First-principles data

Within r2SCAN+rVV10, CaKAt3 in Cmcm, orthorhombic is found to have a quadrupole coupling size (Ca) of 0.281 MHz and a highest NQR line (Ca) of 0.059 MHz.
Within r2SCAN+rVV10, Sn2PbRb2S4 in C2/m, monoclinic is found to have a volume of 29.3 Å³ per atom.
Within DFT (r2SCAN), LiMoO2(PO4) in Pbcn is found to have a mean Bader basin volume (Li) of 3.2 Å³, a mean Bader basin volume (Mo) of 8.9 Å³, a mean Bader basin volume (P) of 2.8 Å³ and a mean Bader basin volume (O) of 16.7 Å³.
Within r2SCAN+rVV10, C12H20N4O12P4 in P-1, triclinic is found to have an elastic constant (C11) of 47.5 GPa, an elastic constant (C12) of 16.2 GPa, an elastic constant (C13) of 26.9 GPa, an elastic constant (C22) of 33.8 GPa, an elastic constant (C23) of 17.0 GPa and an elastic constant (C33) of 33.6 GPa.
Within DFT (r2SCAN), CaAg2 in Imma is found to have a field gradient Vzz (Ca) of 0.27 ×10²¹ V/m², a field gradient's asymmetry (Ca) of 0.23, a quadrupole coupling size (Ca) of 0.264 MHz, a highest NQR line (Ca) of 0.056 MHz, a field gradient Vzz (Ag) of 5.58 ×10²¹ V/m² and a field gradient's asymmetry (Ag) of 0.32.
Within r2SCAN+rVV10, Y6GeAs2Te3 in C2/m, monoclinic is found to have a nearest neighbours (Y–Ge) of 2.85 Å, a nearest neighbours (Y–As) of 2.87 Å and a nearest neighbours (Y–Te) of 3.12 Å.
Within r2SCAN+rVV10, Tl4BiSc3Te8 in R-3m is found to have a volume of 32.1 Å³ per atom.
Nb2CeRb3O8 in P-3m1, trigonal was studied in r2SCAN+U shifted to the HSE06 gap, where its refractive index at long wavelengths equals 1.75, its electronic permittivity equals 3.07, its refractive index at 589 nm equals 1.78, its birefringence at long wavelengths equals 0.056, its birefringence at 589 nm equals 0.059 and its Abbe number equals 44.
Within hybrid DFT (HSE06), W2P3O12 in R-3, rhombohedral is found to have a computed least direct gap of 1.39 eV.
Sc2Pd5Au5 in C2/m was studied in DFT (r2SCAN), where its interband ε2 (3 eV) equals 16 and its interband ε2 (5 eV) equals 6.0.
Within r2SCAN+U, SnCoO3 in R-3, rhombohedral is found to have a shear modulus of 65.7 GPa, a Young's modulus of 175 GPa, a Poisson ratio of 0.33, a density of 6.56 g/cm³, a hydrostatic bulk modulus of 170 GPa and a universal anisotropy index of 0.45.
InY3O in C2/c, monoclinic was studied in DFT (r2SCAN), where its mean interband ε2 from 800 to 2500 nm equals 26.
CdZn4Se5 in P3m1 was studied in DFT (r2SCAN), where its shear modulus equals 25.0 GPa, its Young's modulus equals 66.1 GPa, its Poisson ratio equals 0.32, its density equals 5.34 g/cm³, its hydrostatic bulk modulus equals 60.9 GPa and its universal anisotropy index equals 0.28.
ScKCl2F2 in P4/mmm, tetragonal was studied in DFT (r2SCAN), where its electron density of states mass equals 5.0 m_e, its effective density of conduction states at 300 K equals 2.8e+20 per cm³, its distance to the next conduction band equals 0.00 eV, its hole mass equals 2.0 m_e, its hole density of states mass equals 4.4 m_e and its effective density of valence states at 300 K equals 2.3e+20 per cm³.
Within r2SCAN+rVV10, Y2TeS2 in Immm, orthorhombic is found to have an electrons per atom (filled shells, Y 4d) of 1.8, an electrons per atom (filled shells, Te 5s) of 1.7, a band centre from the valence band top (filled shells, Te 5s) of -9.76 eV, an electrons per atom (filled shells, Te 5p) of 4.7, a band centre from the valence band top (filled shells, Te 5p) of -1.16 eV and an electrons per atom (filled shells, S 3p) of 4.7.
Al8Au4BaSi in I4/mmm, tetragonal was studied in DFT (r2SCAN), where its energy of formation equals -0.52 eV per atom.
Pt3PrB in P4mm, tetragonal was studied in DFT (r2SCAN), where its states at Fermi level with spin-orbit coupling equals 0.12 per eV per atom.
CuPd2La in R-3m, rhombohedral was studied in DFT (r2SCAN), where its unscreened plasma energy of free electrons equals 4.65 eV, its least unscreened plasma energy over polarisations equals 3.56 eV, its lowest plasmon equals 8.98 eV, its plasmonic quality −ε1/ε2 at 633 nm equals 0.10, its sunlight absorbed by an opaque piece equals 43 % and its daylight through a 10 nm film equals 30 %.
ordered AuGa1.5Al0.5 in P-4m2, tetragonal was studied in DFT (r2SCAN), where its volume equals 18.6 Å³ per atom.
Within hybrid DFT (HSE06), Fe2MgYO6 in P1, triclinic is found to have a computed least direct gap of 1.63 eV.
Y5ScP6 in C2/m was studied in DFT (r2SCAN), where its resistivity times mean free path along worst axis equals 91.4 ×10⁻¹⁶ Ω m².
Within r2SCAN shifted to the HSE06 gap, Ra2PmSbO6 in Fm-3m is found to have an onset of direct absorption at 10 per μm of 6.32 eV, a direct absorption at 589 nm of 0.00 per μm and an efficiency of an ideal solar cell 0.5 μm thick by direct absorption of 0.0 %.
NiPd2Si in Cmcm, orthorhombic was studied in DFT (r2SCAN), where its electrons per atom (filled shells, Pd 4d) equals 9.3, its band centre from the Fermi level (filled shells, Pd 4d) equals -3.62 eV, its electrons per atom (filled shells, Ni 3d) equals 8.9, its band centre from the Fermi level (filled shells, Ni 3d) equals -1.54 eV, its electrons per atom (filled shells, Si 3p) equals 2.8 and its band centre from the Fermi level (filled shells, Si 3p) equals -4.95 eV.
FeCaBaF7 in P2/c, monoclinic was studied in r2SCAN+U, where its computed least direct gap equals 3.92 eV.